Simulation summary

Within r2SCAN+D4, In$_{2}$TeS$_{4}$ [C2/m] (remark: doubtful: it includes the strain energy of another functional's geometry) is found to have a mixing energy relative to In$_{2}$Te$_{5}$ and In$_{2}$S$_{5}$ in the C2/m structure of -145.2 meV per atom.

Within DFT-LDA, In2Te4S [C2/m] (remark: doubtful: it includes the strain energy of another functional's geometry) is found to have a mixing energy relative to In$_{2}$Te$_{5}$ and In$_{2}$S$_{5}$ in the C2/m structure of 82.24 meV per atom.